Computed values

single gas-phase pair of neutral Be and Hf atoms, zero of energy at infinitely separated atoms, lowest electronic state obtained by scalar-relativistic Hartree-Fock (remark: not checked against measurements; lacks spin-orbit coupling, which matters here) → pair potential V(r) at r = 0.7 Å 159.6 eV, pair potential V(r) at r = 0.8 Å 99.13 eV, pair potential V(r) at r = 0.9 Å 62.19 eV, pair potential V(r) at r = 1 Å 39.49 eV, pair potential V(r) at r = 1.1 Å 25.67 eV, pair potential V(r) at r = 1.2 Å 17.31 eV
unsupported (-101) nanosheet comprising 6 cationic layers of m-ZrO2 (P21/c), unpassivated by HSE06 on r²SCAN+rVV10 geometries (remark: this method missed its lab check; the k-mesh can miss a band edge) → ionization energy from the bulk VBM averaged over both surfaces 7.43 eV
nickel monoaluminide [Pm-3m], fully relaxed (123)[-1-11] shear deformation by DFT-PBEsol (remark: the same calculation in r2SCAN missed its lab check) → ideal shear strength (first maximum of the true stress) 8.43 GPa
molecular O2 interstitial defect in amorphous GaZnO (Ga/Zn = 1/5), at a void-edge site hosting molecular O2 (S = 1) at q = 0, one O coordinated to Zn at 2.38 Å and the other to no metal by DFT (r2SCAN) (remark: a learned potential made the glass; not checked against measurements, and a related check on crystals missed; one site in one model; includes a lasting rearrangement of the glass) → U_eff 0.42 eV
isolated slab of 8 cation layers cleaved from bulk Fm-3m fluorite CeO2 parallel to (110), HF coverage of 4 per 42 Å² on each side by one-shot HSE06 on r²SCAN+rVV10 orbitals and geometries (remark: not checked against measurements; sensitive to the arrangement of H; one-shot gaps come out too wide in this compound; the k-mesh can miss a band edge) → electron affinity from the bulk CBM, averaged over both surfaces 3.75 eV
one excess Al atom in hydrogenated a-SiCN at 21 at.% H, for q = 0, averaged over cells with only the lowest-energy site of each counted by DFT (r2SCAN) (remark: the glass is a bond-switching model; the guest binds to a flaw of the glass in some cells; an electronic state is unsure) → atoms-in-molecules (AIM) charge on Al 2.34 e, total spin magnetic moment 1 μB
gas-phase reaction Ir(acac)(chd) + NH3 → Ir(NH2)(chd) + Hacac, acac: acetylacetonato, chd: 1,3-cyclohexadiene by PBE0-D3(BJ) (remark: not checked against measurements) → ΔH_298K for the reaction 94.5 kJ mol⁻¹, reaction entropy at 298 K and 1 bar 51 J/(mol K)
bare W(110), reaction Hf(MeCp)2Me(OMe) → C14H19HfO* + H* (by C-H scission; Hf(MeCp)2Me(OMe) = methoxo(methyl)bis(methylcyclopentadienyl)hafnium) at a full inhibitor layer of ethanol (bound by EtOH → C2H5O* + ½ H2; 6.7 per nm²), less one molecule per cell,, 1.48 nm² cell by optB88-vdW//r²SCAN+rVV10 (remark: not checked against measurements; the reference layer relaxed to a lower form) → ETS − E(separated reactants) 1.46 eV, transition-state energy relative to the adsorbed state 2.31 eV, transition-state destabilization by the inhibitor (positive if raised), inhibited minus uninhibited surface at their respective best sites 3.70 eV
otherwise H-covered Si(001)-2×1, reaction Si3H8(g) → SiH(SiH3)2* + H* (dissociative adsorption) at the two atoms of one dimer (bare Ge and bare Ge), 2.36 nm² cell by RPBE//r²SCAN+rVV10 (remark: r2SCAN+rVV10 missed its lab check on barriers) → forward reaction barrier from the adsorbed state 0.48 eV, saddle-point energy relative to the separated reactants 0.65 eV, activation energy for the back reaction 1.63 eV, ΔE‡_overall, largest rise from any state to a subsequent one 0.65 eV
gaseous GaEt3⁻, doublet, anion of: triethylgallium (TEGa) by ωB97X-D3(BJ) (remark: the ion is at best metastable) → vibrational zero-point energy 5.227 eV
amorphous InGaZnO_x (In/Ga/Zn molar ratio 2/2/1), Zn atom (bonded to 4 O; 3.65 Å from the defect) at interstitial H (charge +1; as a hydroxyl; nearest metals In at 2.5 Å, In at 2.7 Å, In at 2.7 Å, In at 2.7 Å and Zn at 2.7 Å) by DFT (r2SCAN) (remark: such values missed their lab check; a learned potential made the glass; includes a lasting rearrangement of the glass) → ⁶⁷Zn quadrupolar coupling constant C_Q 15.9 MHz, quadrupolar asymmetry parameter ηQ 0.46
bare RuAl (110) substrate, surface Ru atom (bonded to 6 Al and 4 Ru, and to Cl of the adsorbate; 0.1 Å above the adsorbate-free surface's top heavy atom; one of 3 alike) beside reacted TaCl5 (split into Cl4Ta (on Al and Ru) and Cl (on Al and Ru)), adsorbate coverage of 1.00 per nm² by PBEsol ΔSCF on r²SCAN+rVV10 geometries (remark: its lab check passed, but had no case like this; its calibration, in a metal, may not carry over; other products may be lower) → EB(Ru 3d5/2) (EF = 0, calibrated to one experimental line) 278.71 eV